First-principles data

Within r2SCAN, V2UO8 in Cmm2, #35 is found to have a theoretical least direct gap of 1.56 eV.